- AlZnNi₄Hf₂ in P3̄m1: SevenNet-0 (machine-learned potential) elastic stiffness constant C44 35.02 GPa, Hill-averaged Poisson ratio 0.392, speed of sound (longitudinal, polycrystalline) 4.595 km s⁻¹, speed of sound (shear waves, polycrystal) 1.933 km s⁻¹, elastic Debye temperature θD 267.2 K
- Cu₂MgSiS₄ in I4̄2m: DFT (r2SCAN) elastic Debye temperature θD 382.1 K
- NiPt₂PdGe₂ in P3m1, P = 4.5 GPa: DFT (r2SCAN) length of lattice vector a 3.989 Å, lattice parameter c 6.394 Å, D_calc 13.21 g cm⁻³, mean NN distance 2.436 Å, shortest Ni–neighbor distance in the first coordination shell 2.365 Å, longest Ni bond length in the first coordination shell 2.747 Å
- ZnSn2O5 in C2/c, on the lattice of ZnGe2O5: DFT (PBEsol) me* 0.29 m₀
- Y6Rh2Al5GaGe4 in Amm2: DFT (r2SCAN) enthalpy of formation -0.96 eV per atom
- Mo₂Sr₂CP₂ in C2/m: MS-B86bl calculated bandgap energy 0.00 eV
- zinc metagermanate in R3̄c: DFT (PBEsol) me* 0.21 m₀
- Mo₆Ta in R3̄m: DFT (r2SCAN) D_calc 11.27 g cm⁻³, mean NN distance 2.713 Å, length of lattice vector a 4.485 Å, lattice parameter c 19.19 Å, shortest interatomic distance involving Mo 2.691 Å
- AgMg₂O₆Cl in R3: DFT (PBEsol) R at 589 nm 14.43 %, RI at 589 nm 1.486, extinction coefficient k at 589 nm 0.875, RI at 193 nm 1.856, extinction coefficient k at 193 nm 0.766
- Pd₆InTe in P4/mmm, +2% [110] uniaxial strain: optB86b-vdW density of electronic states g(E) within roughly 0.2 eV on either side of the Fermi level 0.520 states/eV per atom
- BiYLa₂Te₂ in Imm2: DFT (PBEsol) (remark: without LO-TO splitting) top zone-centre optical mode 158 cm-1
- CdMgSe₂ in Amm2, biaxially strained by -0.5% in the (100) plane: hybrid DFT (HSE06) calculated bandgap energy 2.37 eV
- NiCo₂Ge in P4/mmm: DFT (PBEsol) (remark: doubtful: it relaxed to a cell whose proportions differ from the given one's by over 8%) speed of sound (longitudinal, polycrystalline) 6.053 km s⁻¹, speed of sound (shear waves, polycrystal) 3.182 km s⁻¹, elastic Debye temperature θD 478.1 K
- niobium disulphide in Pa3̄: r²SCAN+D3(BJ) enthalpy of formation -0.89 eV per atom [observed: NbS2 (phase not stated): formation enthalpy -356 kJ/mol, or -1.23 eV/atom (298.15 K)]
- FeNiAl2 in P4/mmm: MACE-MPA-0 (machine-learned potential) frequency of the lowest Γ-point optical mode (negative values denote imaginary frequencies) 169.4 cm-1
- Sn₃Ge₂Si₇ in P3m1, biaxially strained by -2% in the (112̄0) plane: HISS+SOC calculated min. direct gap 0.816 eV